{"compound": "4H-carborundum", "space_group": "No. 186", "system": "nearest-neighbor O_C–Hᵢ pair, 4H polytype, charge +1, on the C site with 4 Si at 1.88 to 1.90 Å", "method": "r2SCAN", "remark": "such values missed their lab check", "initial-state chemical shift of the C 1s binding energy with respect to the defect-free host, averaged over 2 atoms located 2.7 Å from the center of the defect [eV]": 0.60, "initial-state chemical shift of the carbon 1s binding energy with respect to the defect-free host, averaged over 2 atoms 3.0 Å from the defect centre (3rd of 3 environments at that distance in descending order of value) [eV]": 0.25, "C 1s BE(defective) − BE(pristine), initial state only, single atom, 2nd highest value of 3 kinds of site at 3.0 Å from the defect centre [eV]": 0.40, "initial-state ΔE_B(C 1s), defective minus perfect crystal, for a single atom 3.0 Å from the defect centre (highest signed value of 3 site types there) [eV]": 0.71, "initial-state C 1s BE shift vs. pristine bulk (one atom, 3.1 Å from defect center) [eV]": 0.76, "initial-state C 1s core-level binding-energy shift relative to the perfect crystal (single atom 3.2 Å from the defect center, lower value of the 2 inequivalent sites at that distance) [eV]": 0.43}
{"compound": "aqueous scission of the scandium–nitrogen bond in Sc(OH)₂(H₂O)-NHSc(OH)₂(H₂O) (a molecular model for ScN) by HF in the presence of H₃O⁺", "system": "3 further explicit waters, etchant at 1 mol/L, its parts already together, a path on which the metal first binds the new group", "method": "ωB97M-V/C-PCM//B3LYP-D4", "remark": "this method missed its lab check; includes the metal's uptake of water; the metal may hold too few waters; forms with a further bridge, which can be much lower, were left out", "free energy of the pre-reaction complex with respect to the isolated reactants at 25 °C [kJ/mol]": -182.6, "free energy of the Sc–F bond-forming transition state TS1 relative to the isolated reactants at 25 °C [kJ/mol]": -132.1, "Gibbs free energy of the intermediate (bond intact, new non-water ligand on the metal) relative to the separated reactants at 25 °C [kJ/mol]": -216.8, "Gibbs free energy change from the separated reactants to the product complex at 25 °C [kJ/mol]": -234.4}
{"compound": "hydroxylated m-ZrO₂(1̄11) at a bridging OH coverage of 4.5 nm⁻²", "system": "C atom (bonded to 2 O and C) of intact adsorbed acetic acid, coverage 0.75 per nm²", "method": "r²SCAN ΔSCF on r²SCAN+rVV10 geometries", "remark": "not checked against measurements; at best metastable, as a reacted form is lower; a bond of the surface opens", "initial-state contribution to the C 1s core-level shift relative to C bonded to 2 O and C in gas-phase AcOH [eV]": 0.31}
{"compound": "β-Si₃N₄(0001) surface with 6.0 NH₂ and 6.0 NH groups per nm²", "system": "Cl atom (bonded to Ta; accepting an H bond from N; one of 4 alike) of intact adsorbed TaCl5, coverage 0.67 per nm²", "method": "r²SCAN ΔSCF on r²SCAN+rVV10 geometries", "remark": "its lab check passed, but had no case like this; a bond of the surface opens", "Cl 2p3/2 BE (vs. E_vac of the adsorbate-free surface, one-point calibration to experiment) [eV]": 202.00}